At the HSE06 hybrid DFT level, cubic TaGe in Fm-3m, #225 shows a ΔH_f of 0.06 eV per atom.
At the rVV10 level, monoclinic HfZrPt2Se4Te4 in C2/m, #12 shows a ΔH_f of -0.56 eV per atom.
At the DFT-LDA level, monoclinic Sc2SnGeO7 in Cm, #8 (remark: doubtful: it includes the strain energy of another functional's geometry) shows a ΔH_f of -2.80 eV per atom.
At the rSCAN level, tetragonal GaAl2P2Sb in I-4m2, #119 shows a ΔH_f of -0.45 eV per atom.